Calculated properties

[r2SCAN meta-GGA] cubic gallium arsenide (space group F-43m, #216), in biaxial tension in (111), equal strains in the plane, free along its normal: interatomic distance of the most elongated Ga-As neighbor pair at 10% applied biaxial strain = 2.641 angstrom, interatomic distance of the most elongated Ga-As neighbor pair at 12% applied biaxial strain = 2.681 angstrom, interatomic distance of the most elongated Ga-As neighbor pair at 14% applied biaxial strain = 2.721 angstrom, interatomic distance of the most elongated Ga-As neighbor pair at 16% applied biaxial strain = 2.762 angstrom, interatomic distance of the most elongated Ga-As neighbor pair at 18% applied biaxial strain = 2.804 angstrom, interatomic distance of the most elongated Ga-As neighbor pair at 20% applied biaxial strain = 2.847 angstrom